Computed values

Calculations on I41/amd TiO2 (anatase) as a freestanding (110) slab 18 cation layers thick (zero adsorbate coverage) with r²SCAN+rVV10 (remark: not checked against measurements) yield an effective coordination number in cation layer 7 (counted from the surface, mean of both faces) of 6.0, an effective coordination number in cation layer 8 (counted from the surface, mean of both faces) of 6.0 and an effective coordination number in cation layer 9 (counted from the surface, mean of both faces) of 6.0.
Calculations on a free-standing (110) film of 8 cation layers cut from monoclinic (P21/c) Hf0.5Zr0.5O2 (Hf and Zr in alternate planes, 1×2 cell, bare) with r²SCAN+rVV10 (remark: not checked against measurements) yield an effective coordination number in cation layer 7 (counted from the face with the higher vacuum level) of 6.5 and an effective coordination number in cation layer 8 (counted from the face with the higher vacuum level) of 5.3.
With r²SCAN+rVV10, we obtain for a slab model of the monoclinic ZrO2 (011) surface (P21/c, free-standing, 16 cation layers) (zero adsorbate coverage) (remark: not checked against measurements) an effective coordination number in cation layer 7 (counted from the surface, mean of both faces) of 6.7 and an effective coordination number in cation layer 8 (counted from the surface, mean of both faces) of 6.7.
Calculations on a slab model of the monoclinic HfO2 (110) surface (P21/c, free-standing, 16 cation layers) (zero adsorbate coverage) with r²SCAN+rVV10 (remark: not checked against measurements) yield an effective coordination number in cation layer 7 (counted from the surface, mean of both faces) of 6.8 and an effective coordination number in cation layer 8 (counted from the surface, mean of both faces) of 6.8.